Computed values

We ran r2SCAN ΔSCF on r2SCAN+rVV10 geometries on a surface Al atom (bonded to 3 O, and to N of the adsorbate; 0.3 Å above the adsorbate-free surface's top heavy atom; one of 2 alike) beside reacted Ta(NMe2)5 (split into C8H24N4Ta (on Al and O) and C2H6N (on Al)) on bare α-Al2O3(0001) (coverage 0.73 per nm²) (remark: its lab check passed, but had no case like this; its calibration, in a metal, may not carry over; other products may be lower) and found that its Al 2p3/2 BE (vs. E<sub>vac</sub> of the adsorbate-free surface, one-point calibration to experiment) is 77.97 eV.